First-principles data

1. amorphous 3:1:2 indium-gallium-zinc oxide, O atom (bonded to 2 In and 1 Ga; 3.52 Å from the defect) at an O vacancy (charge +2; the missing O was bonded to 1 In, 1 Ga and 2 Zn; nearest metals Ga at 1.9 Å, In at 2.4 Å, Zn at 2.4 Å, Zn at 2.9 Å and Zn at 3.0 Å): LAK on r2SCAN geometries (remark: such values missed their lab check; a learned potential made the glass; includes a lasting rearrangement of the glass) electric quadrupole coupling constant C_Q of the O-17 nucleus 4.91 MHz
2. gas-phase reaction Hf(OMe)3(OtBu) → Hf(OMe)2(OtBu) + OMe: PBE0-D3(BJ) (remark: not checked against measurements) bond dissociation energy at 298 K (as an enthalpy) 463.1 kJ/mol, ΔrS(298 K, 1 bar) 191 J/(mol K)
3. amorphous In-Zn-O with In:Zn = 2:1, Zn atom (bonded to 4 O; 1.99 Å from the defect) at an O vacancy (charge +2; the missing O was bonded to 1 In and 3 Zn; nearest metals Zn at 2.0 Å, Zn at 2.0 Å, Zn at 2.3 Å, In at 2.7 Å and In at 3.3 Å): LAK on r2SCAN geometries (remark: such values missed their lab check; a learned potential made the glass) C_Q (e²qQ/h) of ⁶⁷Zn -21.9 MHz
4. amorphous InGaZnO4 of low density (5.24 g/cm³), O atom (bonded to 1 In and 2 Ga; 3.26 Å from the defect) at interstitial H (charge -1; as a hydroxyl; nearest metals Ga at 2.4 Å, Zn at 2.5 Å, Zn at 2.5 Å, In at 2.6 Å and In at 3.1 Å): DFT (r2SCAN) (remark: such values missed their lab check; a learned potential made the glass; metals trap two of the electrons, and in HSE06 such forms are almost never as stable as charge +1; includes a lasting rearrangement of the glass) electric quadrupole coupling constant C_Q of the O-17 nucleus 5.53 MHz, electric field gradient asymmetry parameter 0.08